When Ta2LuK3O8 [P-3m1] is calculated with DFT-LDA, the mean electron effective mass is 0.52 m_e. We ran DFT (PBEsol) on In6AlAs6Bi [R3m] (remark: without LO-TO splitting) and found that its highest zone-center phonon frequency is 289 cm-1.